DFT results

vdW-DF-cx run on AlSiTe3 (space group P-31m, trigonal) finished: total magnetic moment per atom = 0.00 Bohr magnetons per atom
r²SCAN run on La2SiP(101) surface (space group Cmcm, orthorhombic) finished: work function = 2.98 eV
r²SCAN run on Mn2CoB2 (space group P4/mbm, tetragonal) finished: shear elastic modulus = 160 GPa, Young's modulus = 386 GPa
the Boltzmann equation for a metal (r2SCAN, scaled by Ziman's formula, with PBEsol's spin-orbit correction) run on TaNiGe (space group Pnma, orthorhombic) finished: phonon contribution to the resistivity at 77 K from Ziman's formula with the r2SCAN functional and any spin-orbit coupling (SOC) correction = 10.56 micro-ohm cm
r²SCAN run on Rh2InSi (space group Pmmn, orthorhombic) finished: photon-energy span of the hyperbolic band = 0.00 eV, chroma = 6, CIE 1976 lightness (L*) = 76, color coordinate a* = -1, b* value = 6, lowest principal plasma energy = 3.59 eV
r2SCAN+rVV10 run on Na2SrGeSe4 (space group I-42m) finished: theoretical density = 4.02 g cm⁻³, formation energy ΔE_cp relative to the most competing phases = 42 meV/atom, crystal binding energy relative to isolated atoms = 3.62 eV atom⁻¹
r2SCAN+U run on K2Cu(CO3)2 (space group Fdd2, orthorhombic) finished: shear elastic modulus = 15 GPa, Young's modulus = 40 GPa
r2SCAN+rVV10 run on Ba2BiNbO6 (space group C2/m) finished: average volume per atom = 15.6 Å3/atom
r²SCAN run on Zr5Ge3 (space group P63/mcm, hexagonal) finished: formation energy per atom = -0.87 eV atom⁻¹
Boltzmann equation in r2SCAN run on Ba6ThO8 (space group Fm-3m) finished: ratio of coherence conductivity κ_c to total lattice thermal conductivity κ_L at 300 K (BTE with the r2SCAN functional) = 23.78 %, ratio of κ_L in the most conductive direction to that in the least conductive at 300 K (Boltzmann transport, r²SCAN) = 1.00, minimum over directions of the lattice thermal conductivity κ_l at 300 K from r2SCAN Boltzmann transport = 1.60 W/mK, mean fractional phonon linewidth at T = 300 K from r²SCAN Boltzmann transport calculations = 7.89 %, κ_l,avg at T = 300 K (r²SCAN) = 1.6 W/mK
Boltzmann equation in r2SCAN, with Fe's mass set to 101.1 run on beta-iron disilicide, temperature: 300, mass of: Fe, mass: 101.1 finished: orientation-averaged phonon thermal conductivity at 300 K from the Boltzmann transport equation using r²SCAN and a modified mass for one element = 22.32 W/mK, maximum directional κ_L at 300 K from the r2SCAN phonon Boltzmann transport equation with one element's mass modified = 24.14 W/mK, lattice thermal conductivity along the least conductive direction at 300 K (BTE, r2SCAN, one element's atomic mass modified) = 21.26 W/mK, lattice thermal conductivity anisotropy κ_max/κ_min at 300 K with one element's mass changed (BTE, r2SCAN) = 1.14, orientationally averaged lattice thermal conductivity κ_l at 300 K with monoisotopic elements and mass substitution on one species (Peierls–Boltzmann equation, r2SCAN) = 22.77 W/mK, average phonon linewidth-to-frequency ratio at 300 K from the r2SCAN Boltzmann transport equation with the mass of one element modified = 0.44 %
HSE06, on the structure from r2SCAN+rVV10 run on K2PdS2 (space group Immm, orthorhombic) finished: high-frequency dielectric constant (HSE06) = 4.96